Relaxed structures from a DFT study of La in place of Hf paired with a vacancy of O at the 180° domain wall on (110) in polar orthorhombic (Pca21) Hf0.5Zr0.5O2

They can include metastable forms and reference structures, such as a clean host or a free molecule. Learned potentials proposed many of the starting structures, and made any amorphous part.

The defect with the wall at one place (Hf35LaO143Zr36, charge +1), relaxed in r2SCAN+rVV10:
215
Lattice="10.1258 0 0 5.0629 7.2776 0 0.0004 -2.2373 32.5797" pbc="T T T"
O 2.242 2.006 0.039
O 7.304 2.006 0.041
Zr 7.69 3.937 0.716
Zr 12.753 3.938 0.714
Zr 2.442 0.149 0.832
Zr 7.505 0.148 0.833
O 4.608 2.906 1.028
O 9.67 2.906 1.028
O 6.332 5.622 1.021
O 11.395 5.621 1.02
O 8.87 5.66 1.119
O 13.934 5.66 1.119
O 3.779 0.589 2.446
O 8.842 0.589 2.446
O 7.025 3.273 2.52
O 12.087 3.273 2.517
O 1.236 0.615 2.622
O 6.299 0.616 2.623
Hf 5.063 6.101 2.735
Hf 10.126 6.101 2.735
Hf 5.092 2.321 2.891
Hf 10.153 2.321 2.891
O 4.468 4.263 3.4
O 9.532 4.263 3.402
O 6.956 5.766 3.745
O 12.022 5.767 3.74
Zr 2.551 0.473 4.302
Zr 7.614 0.473 4.302
Zr 7.628 3.986 4.43
Zr 12.691 3.984 4.422
O 3.831 2.136 4.617
O 8.893 2.137 4.618
O 9.469 6.675 4.643
O 14.532 6.675 4.645
O 6.351 2.259 4.707
O 11.412 2.257 4.703
O 1.875 -0.134 6.126
O 6.936 -0.13 6.123
O 3.833 4.334 6.104
O 8.892 4.337 6.11
O 6.345 4.446 6.212
O 11.407 4.448 6.199
Hf 5.086 2.614 6.348
Hf 10.147 2.616 6.345
Hf 5.092 6.127 6.478
Hf 10.149 6.127 6.477
O 4.425 0.796 6.986
O 9.488 0.798 6.984
O 6.933 2.304 7.402
O 12 2.304 7.387
Zr 7.618 4.272 7.923
Zr 12.687 4.277 7.896
Zr 2.56 0.514 8.041
Zr 7.623 0.511 8.04
O 8.9 5.946 8.211
O 13.963 5.948 8.202
O 4.408 3.184 8.282
O 9.465 3.188 8.277
O 6.355 6.061 8.323
O 11.414 6.065 8.309
O 3.83 0.852 9.73
O 8.896 0.852 9.722
O 11.983 3.675 9.717
O 1.288 0.966 9.819
O 6.349 0.979 9.832
O 6.943 3.676 9.764
Hf 5.092 6.423 9.964
Hf 10.155 6.419 9.954
Hf 5.103 2.649 10.096
Hf 10.148 2.64 10.087
O 4.429 4.605 10.585
O 9.497 4.607 10.613
O 6.931 6.108 11.043
O 12.03 6.129 10.982
Zr 2.561 0.788 11.538
Zr 7.637 0.797 11.539
Zr 12.675 4.307 11.579
Zr 7.625 4.31 11.673
O 3.85 2.478 11.835
O 8.908 2.473 11.819
O 4.414 -0.28 11.897
O 9.517 -0.253 11.912
O 11.443 2.549 11.915
O 6.373 2.581 11.976
O 13.929 4.736 13.262
O 11.385 4.777 13.285
O 1.904 0.21 13.415
O 6.939 0.23 13.384
O 8.886 4.623 13.371
O 6.35 4.736 13.479
Hf 10.19 2.908 13.56
Hf 5.068 2.977 13.581
Hf 0.086 -0.822 13.729
Hf 5.089 -0.803 13.711
O 9.486 1.136 14.258
O 4.456 1.15 14.281
O 12.031 2.663 14.657
O 6.81 2.64 14.895
Zr 12.652 4.639 14.935
Zr 7.768 4.56 15.194
Zr 7.639 0.739 15.304
Zr 2.58 0.816 15.343
O 3.882 -1.005 15.447
O 8.927 -1.005 15.428
O 4.211 3.634 15.405
O 6.364 -1.008 15.473
O 9.71 3.566 15.457
O 1.359 -0.979 15.63
O 11.362 1.278 16.948
O 6.445 0.857 17.032
O 3.775 1.071 17.106
O 8.861 1.165 17.137
O 7.938 3.814 17.114
Hf 5.106 -0.693 17.246
La 5.331 2.887 17.17
Hf 10.17 -0.578 17.26
Hf 10 2.886 17.389
O 11.044 4.713 17.585
O 5.769 4.991 17.992
O 8.341 -1.093 18.208
O 3.337 -1.017 18.338
Zr 2.54 1.078 18.828
Zr 7.607 0.974 18.875
O 3.755 2.962 19.091
Zr 7.562 4.572 19.053
Zr 12.585 4.582 19.132
O 5.836 -0.226 19.184
O 10.83 0.035 19.17
O 11.382 2.742 19.157
O 8.913 2.863 19.194
O 6.409 2.624 19.34
O 3.257 0.486 20.619
O 8.301 0.402 20.653
O 6.278 4.911 20.667
O 11.34 4.873 20.684
O 8.847 4.992 20.812
O 13.906 5.013 20.803
Hf 10.113 3.133 20.93
Hf 5.047 3.153 20.881
Hf 10.141 -0.597 21.03
Hf 5.043 -0.594 21.052
O 5.7 1.324 21.547
O 10.802 1.338 21.532
O 8.277 2.825 21.931
O 3.19 2.851 21.901
Zr 7.579 4.805 22.514
Zr 12.66 4.812 22.536
Zr 7.592 1.05 22.621
Zr 2.543 1.066 22.615
O 1.268 -0.775 22.742
O 6.324 -0.789 22.748
O 5.745 3.704 22.801
O 10.82 3.717 22.834
O 3.8 -0.647 22.858
O 8.879 -0.65 22.862
O 6.342 1.388 24.276
O 11.407 1.394 24.273
O 8.318 4.222 24.293
O 13.389 4.218 24.299
O 3.824 1.524 24.372
O 8.885 1.518 24.381
Hf 5.078 -0.324 24.531
Hf 10.148 -0.318 24.527
Hf 5.099 3.183 24.665
Hf 10.154 3.182 24.674
O 5.781 5.143 25.113
O 10.839 5.146 25.13
O 3.241 -0.627 25.555
O 8.306 -0.632 25.556
Zr 2.565 1.332 26.113
Zr 7.626 1.328 26.116
Zr 7.632 4.849 26.231
Zr 12.695 4.85 26.239
O 5.768 0.261 26.445
O 10.835 0.26 26.446
O 6.358 3.016 26.37
O 11.421 3.016 26.375
O 3.841 3.123 26.478
O 8.9 3.124 26.482
O 3.266 0.735 27.931
O 8.329 0.733 27.932
O 6.358 5.197 27.878
O 11.422 5.199 27.882
O 8.91 5.326 27.962
O 13.973 5.326 27.963
Hf 5.095 3.48 28.149
Hf 10.157 3.481 28.151
Hf 5.111 -0.29 28.285
Hf 10.175 -0.291 28.284
O 5.757 1.68 28.79
O 10.818 1.68 28.791
O 8.268 3.183 29.135
O 13.33 3.184 29.133
Zr 7.641 5.136 29.693
Zr 12.705 5.137 29.695
Zr 2.608 1.364 29.845
Zr 7.672 1.363 29.847
O 1.354 -0.433 29.953
O 6.417 -0.432 29.954
O 3.903 -0.41 30.148
O 8.966 -0.411 30.149
O 5.684 4.143 30.054
O 10.748 4.144 30.056
O 3.879 1.801 31.463
O 8.942 1.801 31.464
O 8.126 4.496 31.542
O 13.19 4.496 31.543
O 6.387 1.849 31.564
O 11.45 1.849 31.563
Hf 5.238 0.042 31.742
Hf 10.302 0.043 31.741
Hf 5.04 3.523 31.873
Hf 10.102 3.522 31.873
O 0.342 -1.827 32.494
O 5.404 -1.827 32.495

The defect with the wall at one place (Hf35LaO143Zr36, charge +1), relaxed in r2SCAN+rVV10:
215
Lattice="10.1258 0 0 5.0629 7.2776 0 0.0004 -2.2373 32.5797" pbc="T T T"
O 2.268 2.01 0.037
O 7.33 2.01 0.038
Zr 7.716 3.938 0.719
Zr 12.779 3.939 0.717
Zr 2.464 0.15 0.831
Zr 7.526 0.15 0.832
O 4.63 2.904 1.025
O 9.693 2.904 1.025
O 6.355 5.622 1.019
O 11.418 5.622 1.019
O 8.894 5.661 1.115
O 13.957 5.662 1.114
O 3.796 0.584 2.446
O 8.859 0.584 2.447
O 7.039 3.268 2.517
O 12.101 3.267 2.514
O 1.253 0.609 2.623
O 6.316 0.609 2.625
Hf 5.08 6.094 2.736
Hf 10.143 6.094 2.736
Hf 5.106 2.314 2.89
Hf 10.167 2.313 2.891
O 4.479 4.255 3.398
O 9.542 4.255 3.4
O 6.967 5.756 3.746
O 12.032 5.757 3.743
Zr 2.562 0.462 4.305
Zr 7.625 0.462 4.307
Zr 7.638 3.975 4.43
Zr 12.699 3.973 4.424
O 3.841 2.126 4.615
O 8.903 2.127 4.617
O 9.476 6.661 4.643
O 14.54 6.662 4.644
O 6.361 2.249 4.706
O 11.421 2.247 4.703
O 1.876 -0.149 6.125
O 6.934 -0.146 6.123
O 3.836 4.318 6.106
O 8.897 4.319 6.113
O 6.349 4.428 6.213
O 11.411 4.431 6.203
Hf 5.088 2.596 6.347
Hf 10.15 2.597 6.349
Hf 5.093 6.11 6.478
Hf 10.15 6.109 6.479
O 4.422 0.777 6.985
O 9.483 0.779 6.984
O 6.926 2.283 7.408
O 11.998 2.283 7.388
Zr 7.618 4.25 7.926
Zr 12.684 4.254 7.903
Zr 2.558 0.494 8.042
Zr 7.617 0.49 8.045
O 8.897 5.926 8.212
O 13.958 5.927 8.198
O 4.398 3.156 8.277
O 9.458 3.159 8.282
O 6.352 6.045 8.322
O 11.41 6.042 8.315
O 3.823 0.821 9.735
O 8.88 0.825 9.727
O 11.966 3.64 9.721
O 1.277 0.943 9.825
O 6.34 0.947 9.842
O 6.93 3.662 9.761
Hf 5.079 6.393 9.96
Hf 10.144 6.392 9.961
Hf 5.096 2.624 10.09
Hf 10.129 2.607 10.101
O 4.402 4.576 10.57
O 9.482 4.576 10.611
O 12.006 6.096 10.994
O 6.907 6.079 11.052
Zr 2.544 0.761 11.54
Zr 7.621 0.759 11.561
Zr 12.649 4.271 11.578
Zr 7.623 4.283 11.675
O 3.836 2.443 11.823
O 8.893 2.443 11.826
O 4.38 -0.339 11.912
O 9.492 -0.276 11.896
O 6.371 2.55 11.953
O 11.416 2.525 11.954
O 13.932 4.712 13.222
O 11.372 4.735 13.32
O 6.901 0.147 13.409
O 1.868 0.212 13.413
O 8.874 4.576 13.385
O 6.331 4.721 13.48
Hf 5.075 2.908 13.56
Hf 10.143 2.895 13.611
Hf 5.046 -0.865 13.734
Hf 10.184 -0.825 13.712
O 9.434 1.112 14.229
O 4.402 1.091 14.258
O 6.808 2.571 14.799
O 11.926 2.675 14.805
Zr 12.721 4.636 14.9
Zr 7.647 4.541 15.208
Zr 7.585 0.73 15.323
Zr 2.537 0.787 15.346
O 4.228 3.542 15.325
O 8.908 -1.017 15.394
O 8.896 6.204 15.446
O 1.288 -0.947 15.617
O 9.494 3.462 15.571
O 11.408 6.171 15.586
O 3.741 0.908 17.031
O 8.867 1.065 17.027
O 6.426 0.976 17.108
O 11.389 1.311 17.104
O 7.238 3.97 17.109
Hf 5.093 -0.694 17.291
Hf 10.147 -0.613 17.284
La 5.137 2.877 17.265
Hf 9.952 2.79 17.439
O 14.271 4.981 17.818
O 9.609 4.783 17.966
O 1.831 -0.937 18.338
O 6.901 -1.065 18.36
Zr 2.567 1.029 18.846
Zr 7.594 0.946 18.897
O 11.367 2.919 19.093
Zr 7.628 4.535 19.064
O 4.486 0.001 19.224
O 9.539 0.01 19.226
O 3.748 2.743 19.243
O 8.84 2.666 19.169
Zr 12.732 4.568 19.225
O 6.379 2.739 19.401
O 7.138 0.339 20.74
O 2.058 0.447 20.704
O 11.393 4.95 20.745
O 6.338 4.97 20.656
O 8.899 4.99 20.745
O 13.973 5.009 20.803
Hf 5.005 3.17 20.936
Hf 10.046 3.203 20.933
Hf 5.166 -0.598 21.063
Hf 10.257 -0.577 21.063
O 4.811 1.321 21.689
O 9.879 1.333 21.663
O 8.009 2.921 21.827
O 13.011 2.933 21.834
Zr 7.589 4.838 22.52
Zr 2.712 1.07 22.622
Zr 7.781 1.059 22.633
Zr 12.641 4.85 22.571
O 3.88 -0.746 22.776
O 8.953 -0.732 22.793
O 5.633 3.799 22.808
O 10.653 3.793 22.813
O 1.349 -0.693 22.873
O 6.404 -0.695 22.902
O 6.449 1.492 24.233
O 11.509 1.491 24.231
O 8.27 4.179 24.301
O 13.348 4.171 24.315
O 3.925 1.518 24.396
O 8.987 1.513 24.398
Hf 5.157 -0.277 24.533
Hf 10.229 -0.279 24.53
Hf 5.151 3.214 24.687
Hf 10.2 3.215 24.692
O 5.772 5.162 25.163
O 10.84 5.159 25.161
O 3.266 -0.612 25.512
O 8.335 -0.616 25.516
Zr 2.62 1.366 26.104
Zr 7.683 1.36 26.106
Zr 7.672 4.876 26.228
Zr 12.738 4.874 26.239
O 5.824 0.294 26.427
O 10.887 0.299 26.428
O 6.408 3.033 26.401
O 11.471 3.035 26.404
O 3.891 3.14 26.482
O 8.949 3.142 26.479
O 3.305 0.748 27.92
O 8.368 0.747 27.922
O 6.4 5.227 27.882
O 11.464 5.228 27.884
O 8.952 5.344 27.954
O 14.016 5.344 27.958
Hf 5.141 3.502 28.151
Hf 10.202 3.502 28.151
Hf 5.154 -0.27 28.279
Hf 10.219 -0.27 28.277
O 5.79 1.693 28.791
O 10.851 1.694 28.793
O 8.305 3.199 29.13
O 13.367 3.199 29.131
Zr 7.682 5.153 29.691
Zr 12.745 5.153 29.694
Zr 2.644 1.379 29.841
Zr 7.708 1.379 29.842
O 1.392 -0.418 29.951
O 6.455 -0.417 29.952
O 3.943 -0.397 30.137
O 9.006 -0.397 30.139
O 5.724 4.157 30.056
O 10.786 4.157 30.056
O 3.909 1.807 31.462
O 8.972 1.807 31.463
O 8.16 4.508 31.54
O 13.223 4.508 31.541
O 6.419 1.856 31.562
O 11.482 1.856 31.561
Hf 5.271 0.049 31.74
Hf 10.335 0.05 31.74
Hf 5.069 3.529 31.87
Hf 10.131 3.529 31.87
O 0.373 -1.822 32.492
O 5.435 -1.822 32.493
